Task: estimate the DFT (LDA) result for Se substituting for I (site 2 of 4) in MoI3 in Pmmn (1 in 24).
Answer: net spin moment of the cell 1 μB

Q: What does TPSSh give for Hg substituting for Zn in KZnP in P-6m2 (12.5% Hg)?
A: The calculated widest gap near the Fermi level is 1.188 eV and the calculated gap between filled and empty levels is 1.188 eV.

Q: What does DFT-PBEsol give for LaPd4AlIn in I-4m2?
A: The energy of formation is -0.8 eV per atom.

Task: estimate the DFT-HSE06 result for a neutral Hf vacancy (site 1 of 7) in Hf7TaC6N2 in Cm (48-atom cell).
Answer: density of states within about 0.4 eV of the Fermi level 0.139 states/eV per atom

Task: estimate the PBEsol+DMFT result for Mn replacing Ni (site 1 of 2) in cesium nickel fluoride in R3m (site fraction 1/6).
Answer: largest lasting moment of a d shell in the paramagnet 4.893 μB and largest instantaneous moment of a d shell 4.903 μB

Q: What does PBEsol+U give for Y substituting for Sr in Sr2GdNbO6 in P21/c (25% Y)?
A: The largest spin moment on one atom is 6.880 μB.

Task: estimate the DFT-HSE06 result for a (100)-oriented dihafnium silicide surface in I4/mcm (9.8 Å slab).
Answer: calculated band gap 0.0 eV

Q: What does DFT-r2SCAN give for BaPbHfNbO6 in F-43m?
A: The volume is 14 Å³ per atom.